DFT results

compound; case; method; remark; Hf 4f7/2 binding energy (referenced to the vacuum level of the adsorbate-free surface, calibrated to one measured line) [eV]
hydroxylated m-HfO2(-111) with terminal and bridging OH coverages of 2.3 and 2.3 nm⁻²; "surface Hf atom (bonded to 6 O, and to Cl of the adsorbate; 1.9 Å below the adsorbate-free surface's top heavy atom; one of 3 alike) beside reacted GeCl4 (split into Cl3Ge (on Hf and O) and Cl (on Hf)), θ = 0.76 nm⁻²"; r²SCAN ΔSCF on r²SCAN+rVV10 geometries; "its lab check passed, but had no case like this; its calibration, in a metal, may not carry over; other products may be lower; less sure for a transition metal in a compound"; 21.42